tetragonal Y$_4$ZnGe$_3$ (P4/mmm)
functional: PET-OMat-S (machine-learned potential)
formation energy from the elements: -0.60 eV atom⁻¹

rhombohedral Ti$_3$Mo$_3$AgCu (R3)
functional: N12
formation energy from the elements: 0.11 eV atom⁻¹

Rb2AgRhH6 (P-3m1)
functional: LDA
formation energy from the elements: -0.37 eV atom⁻¹

trigonal HgAlSI (P3m1)
functional: BEEF-vdW
formation energy from the elements: -0.69 eV atom⁻¹

tetragonal YIr$_2$Ga$_2$ (I4/mmm)
functional: r2SCAN
formation energy from the elements: -0.80 eV atom⁻¹

monoclinic ordered Cs$_{1.5}$Rb$_{0.5}$AuP (Pm)
functional: PBEsol
formation energy from the elements: -0.46 eV atom⁻¹

tetragonal BaLaTi$_2$O$_5$ (P4/mmm)
functional: r2SCAN
formation energy from the elements: -3.26 eV atom⁻¹

Hf2ZrAg (P4/mmm)
functional: LDA
formation energy from the elements: -0.08 eV atom⁻¹

orthorhombic MnPt$_5$ (Cmmm)
functional: rev-vdW-DF2
remark: doubtful: it includes the strain energy of another functional's geometry
formation energy from the elements: -0.21 eV atom⁻¹

monoclinic MnFeCo$_2$Ni$_6$ (Pm)
functional: r2SCAN
formation energy from the elements: 0.01 eV atom⁻¹

orthorhombic Ti$_4$CoPd (Cmmm)
functional: HSE06
formation energy from the elements: -0.28 eV atom⁻¹

Sc2TiAlC (P4/mmm)
functional: HSE06
remark: doubtful: it includes the strain energy of another functional's geometry
formation energy from the elements: -0.68 eV atom⁻¹

rhombohedral KSmTe$_2$ (R$\bar{3}$m)
functional: BEEF-vdW
remark: doubtful: it includes the strain energy of another functional's geometry
formation energy from the elements: -1.28 eV atom⁻¹

cubic CoNi$_3$In$_4$ (Im$\bar{3}$m)
functional: r²SCAN+rVV10
formation energy from the elements: -0.08 eV atom⁻¹

rhombohedral ordered In$_{0.6}$Al$_{0.4}$P (R3m)
functional: PET-OMat-S (machine-learned potential)
formation energy from the elements: -0.36 eV atom⁻¹

trigonal ordered MgS$_{0.5}$Te$_{0.5}$ (P3m1)
functional: HSE06
remark: doubtful: it includes the strain energy of another functional's geometry
formation energy from the elements: -1.23 eV atom⁻¹

orthorhombic HHgOF (Pnma)
functional: AM05
formation energy from the elements: -1.12 eV atom⁻¹

AlZrTa (Cmme)
functional: HSE06
remark: doubtful: it includes the strain energy of another functional's geometry
formation energy from the elements: -0.02 eV atom⁻¹

triclinic ordered In$_{0.75}$Ga$_{0.25}$BiS (P1)
functional: rVV10
formation energy from the elements: -0.37 eV atom⁻¹

CuGa3As2Se2 (P-4m2)
functional: PET-OMat-S (machine-learned potential)
formation energy from the elements: -0.40 eV atom⁻¹

orthorhombic Mo$_2$PtNi (Pmmm)
functional: LDA
formation energy from the elements: -0.18 eV atom⁻¹

monoclinic FrRbSe$_4$ (C2/m)
functional: SG4
formation energy from the elements: -0.57 eV atom⁻¹

orthorhombic BeZn$_3$SeTe$_3$ (Pmm2)
functional: PET-OMat-S (machine-learned potential)
formation energy from the elements: -0.49 eV atom⁻¹

hexagonal Re$_3$N (P$\bar{6}$m2)
functional: RPA@r²SCAN
formation energy from the elements: -0.05 eV atom⁻¹